Simulation summary

Q: What does HSE06 ΔSCF on r2SCAN+rVV10 geometries give for a surface Al atom (bonded to 3 O, and to O of the adsorbate; 0.2 Å above the adsorbate-free surface's top heavy atom) beside intact adsorbed N2O on clean (0001)-oriented α-Al2O3 surface (coverage 0.73 per nm²) (remark: its calibration, in a metal, may not carry over)?
A: The Al 2p3/2 binding energy (referenced to the vacuum level of the adsorbate-free surface, calibrated to one measured line) is 78.88 eV.